First-principles data

Formula  Space group  Theory  Remark  Alloy formation enthalpy from the I4/mmm parent compounds NbAl3 and MoAl3 [meV atom⁻¹]
orthorhombic Nb-Mo-Al compound NbMo2Al9  Fmmm, No. 69  DFT-r2SCAN  doubtful: the cell and its end members may not have kept one structure  -6.497